* Mo3Cr2 (space group P4/mmm), +1.2% uniaxial strain along [001]: GGA-PBEsol density of states within about 0.2 eV of the Fermi energy 0.657 states/eV per atom, energy relative to the unstrained structure 2.177 meV atom⁻¹, uniaxial stress (+ tensile, − compressive) 4.510 GPa
* NiPd2CuSn4 (space group #12), +2.4% uniaxial strain along [001]: GGA-PBEsol atomic volume 18.7 Å^3/atom